tetragonal GdCoPb5 (P4/mmm, #123) (+2% biaxial strain in the (001) plane) was studied in HISS, where its cell volume per atom equals 27.7 A^3/atom. Within RPA@r²SCAN, hexagonal YSnGe (P63/mmc, #194) is found to have a formation enthalpy of -0.36 eV per atom. Within SevenNet-l3i5+D3(BJ) (machine-learned potential), monoclinic Te2O2SeS (Pm, #6) (remark: doubtful: it relaxed to a cell whose proportions differ from the given one's by over 8%; without LO-TO splitting) is found to have an ω_max(Γ) of 579 cm^-1. monoclinic Co6HfZr2Si6 (C2/m, #12) was studied in CHGNet 0.3.0 (machine-learned potential), where its cell volume per atom equals 13.5 A^3/atom. rhombohedral CdPbSSe (R3m, #160) was studied in DFT-LDA, where its formation enthalpy equals -0.54 eV per atom. tetragonal AgZn2GaTe4 (I-42m, #121) was studied in r²SCAN+D4 (remark: doubtful: it includes the strain energy of another functional's geometry), where its formation enthalpy equals -0.43 eV per atom. Within HSE06 hybrid DFT, orthorhombic Ti3V3MoCo (Fmm2, #42) is found to have a calculated energy gap of 0.00 eV. tetragonal CeSc2In3 (P4/mmm, #123) was studied in HSE06 hybrid DFT (remark: doubtful: it includes the strain energy of another functional's geometry), where its formation enthalpy equals -0.47 eV per atom. tetragonal Na2CaBr4 (I4/mmm, #139) was studied in GGA-PBEsol, where its cell volume per atom equals 33.6 A^3/atom. Within PET-OMat-S+D3(BJ) (machine-learned potential), rhombohedral In2Ga5P7 (R3m, #160) is found to have a bulk elastic modulus of 75 GPa. Within r2SCAN meta-GGA, trigonal PdAu2In (P3m1, #156) (-2.25% uniaxial strain along [11-20], other dimensions held) is found to have a mean distance to the closest neighbouring atom of 2.767 angstrom, a shortest In–neighbor distance in the first coordination shell of 2.713 angstrom and a distance from indium to the furthest atom in its first coordination sphere of 3.088 angstrom. tetragonal MgC2 (magnesium acetylide) (P42/mnm, #136) (+0.75% biaxial strain in the (110) plane) was studied in mTASK, where its electron effective mass m* equals 0.41 mₑ. Within r²SCAN+rVV10, α-krypton difluoride (at 2 GPa) is found to have a cell volume per atom of 15.9 A^3/atom. Within HSE06+D3, cubic CO2 (carbon dioxide) (Pa-3, #205) (at 1 GPa) is found to have a lowest optical phonon frequency at Γ (imaginary shown as negative) of 75.24 cm^-1. Within r2SCAN meta-GGA, trigonal Pb2Cd3SnS6 (P3m1, #156) is found to have a crystal density of 6.396 g/cc, a mean distance to the closest neighbouring atom of 2.828 angstrom, a unit-cell parameter a of 4.016 angstrom, a cell length c of 19.76 angstrom and an average S-site bond length (6 nearest neighbors) of 2.846 angstrom. Within DD-RSH-CAM, CsSbTe2 (R3m) is found to have a calculated Eg^dir of 1.632 eV. RuCoAg2Al6 (P3m1) was studied in GGA-PBEsol, where its lowest optical phonon frequency at Γ (imaginary shown as negative) equals 79.44 cm^-1. Within GGA-PBEsol, hexagonal Co5Al (P-62m, #189) (at 2 GPa) is found to have a unit-cell parameter a of 4.281 angstrom, a cell length c of 4.009 angstrom, a crystal density of 8.395 g/cc, a mean distance to the closest neighbouring atom of 2.453 angstrom, a shortest Al–neighbor distance in the first coordination shell of 2.472 angstrom and a distance from aluminum to the furthest atom in its first coordination sphere of 2.477 angstrom. Within HSE06+D3, triclinic C7H7BrN2S (P-1, #2) (at 3 GPa) is found to have a calculated Eg^dir of 4.244 eV. Within PET-OMat-S (machine-learned potential), tetragonal ZrPt6Ag (P4/mmm, #123) (+2.4% biaxial strain in the (001) plane) is found to have a cell volume per atom of 16.5 A^3/atom. Within EAM (force field), tetragonal PtNi4Al5 (P4/m, #83) (-3% biaxial strain in the (001) plane) (remark: doubtful: it relaxed to a cell whose proportions differ from the given one's by over 8%) is found to have a cell volume per atom of 13.5 A^3/atom. Within HSE06 hybrid DFT, monoclinic Ag2InSeS2 (Cc, #9) (+3% biaxial strain in the (001) plane) (remark: doubtful: the average over energy may be far from the value at the Fermi level itself, and can even change the other way) is found to have a mean density of states in a window of roughly ±0.4 eV centred on EF of 0.363 states/eV per atom. Within rev-vdW-DF2, monoclinic NiAlCl6 (C2/m, #12) (+1.5% biaxial strain in the (100) plane) is found to have a net magnetization of 0.12 μ_B/atom. Nb2Ru5Ir (Pmmm) was studied in GGA-PBEsol, where its cell volume per atom equals 14.3 A^3/atom.